Calculated properties

MS-PBEl gives SrPbSn2O6 [Imm2] a calculated maximum bandgap in the neighbourhood of the Fermi energy of 1.881 eV and a calculated energy separation between the highest filled and lowest empty states of 1.881 eV.

MS-B86bl predicts that Se_Te in Cu3TeS3F [R3m] (on 1 of 4 sublattice sites) has a calculated maximum bandgap in the neighbourhood of the Fermi energy of 0.436 eV and a calculated energy separation between the highest filled and lowest empty states of 0.436 eV.